Simulation summary

Formula  Space group  Functional  Result
Tl<sub>2</sub>PbMgBr<sub>6</sub>  P2<sub>1</sub>/c, No. 14  r2SCAN+rVV10  enthalpy of formation -1.19 eV atom⁻¹
RaIr4S8  C2/m  r2SCAN  energy above the hull (EAH) 0.0 meV atom⁻¹; atomization energy per atom 4.95 eV atom⁻¹; mass density 8.53 g/cm^3; formation energy with SOC -0.823 eV atom⁻¹